Calculated properties

DFT (LDA) gives K2NaIrH6 in Fm-3m (-1.6% biaxial strain in the (110) plane) an elastic strain energy of 1.835 meV/atom and a half-trace of the in-plane stress tensor (compression negative) of -1.382 GPa. r2SCAN+D3(BJ) gives h-gallium telluride (+1.2% uniaxial strain along [1-100]) an elastic strain energy of 1.002 meV/atom and a uniaxial tensile stress (negative in compression) of 0.877 GPa. MACE-MPA-0 (machine-learned potential) predicts that AuAgCl6 in P312 (+3.38% shear strain between [0001] and [1-100]) has an elastic strain energy of 0.517 meV/atom and a shear stress of 0.198 GPa. PET-OMat-S+D3(BJ) (machine-learned potential) predicts that CuGa₃As₂Te₂ in #115 (+0.5% biaxial strain in the (110) plane) has an elastic strain energy of 0.305 meV/atom and a half-trace of the in-plane stress tensor (compression negative) of 0.408 GPa. PET-MAD-S 1.6 (machine-learned potential) predicts that NiAs-type titanium monoselenide (+1% biaxial strain in the (11-20) plane) has an elastic strain energy of 2.461 meV/atom and a half-trace of the in-plane stress tensor (compression negative) of 2.272 GPa. DFT-PBEsol gives calcium titanate-type magnesium aluminate (-0.5% uniaxial strain along [001]) an elastic strain energy of 0.239 meV/atom and a uniaxial tensile stress (negative in compression) of -1.791 GPa. r2SCAN+D3(BJ)-ATM predicts that beta-InSe in P63/mmc (+2% uniaxial strain along [1-100], other dimensions held) has an elastic strain energy of 2.511 meV/atom and a uniaxial tensile stress (negative in compression) of 1.333 GPa. DFT (r2SCAN) gives Cu₂ZnGeTe₃S in #8 (+2.4% uniaxial strain along [010]) an elastic strain energy of 3.414 meV/atom and a uniaxial tensile stress (negative in compression) of 1.816 GPa. PET-MAD-S 1.6 (machine-learned potential) predicts that cubic zirconium nitride (-0.8% biaxial strain in the (110) plane) has an elastic strain energy of 2.003 meV/atom and a half-trace of the in-plane stress tensor (compression negative) of -3.364 GPa. SevenNet-l3i5 (machine-learned potential) gives IrRhZnAl in #216 (-1.6% biaxial strain in the (110) plane) an elastic strain energy of 6.821 meV/atom and a half-trace of the in-plane stress tensor (compression negative) of -5.210 GPa. r2SCAN+D3(BJ) predicts that Hf₂TaSe₃Te₃ in #156 (-4.5% biaxial strain in the (0001) plane) has an elastic strain energy of 45.09 meV/atom and a half-trace of the in-plane stress tensor (compression negative) of -6.304 GPa. rVV10 predicts that Ge₃Ga₃Sb₃SeS₂ in #157 (+1% uniaxial strain along [11-20]) has an elastic strain energy of 0.514 meV/atom and a uniaxial tensile stress (negative in compression) of 0.605 GPa. DFT (r2SCAN) gives Al₇P₂As₃Sb₂ in #160 (+3% biaxial strain in the (10-10) plane) an elastic strain energy of 19.20 meV/atom and a half-trace of the in-plane stress tensor (compression negative) of 4.134 GPa. MACE-MPA-0 (machine-learned potential) predicts that Ta₅Pd₂ in #139 (+1.6% biaxial strain in the (001) plane) has an elastic strain energy of 7.522 meV/atom and a half-trace of the in-plane stress tensor (compression negative) of 4.284 GPa. Tersoff (force field) predicts that ordered Si₀.₅Ge₀.₅ in #38 (+4.5% shear strain between [100] and [001]) has an elastic strain energy of 9.246 meV/atom and a shear stress of 3.077 GPa. SOGGA predicts that TiSiC2 in R3m (-0.5% uniaxial strain along [0001]) has an elastic strain energy of 0.310 meV/atom and a uniaxial tensile stress (negative in compression) of -1.642 GPa.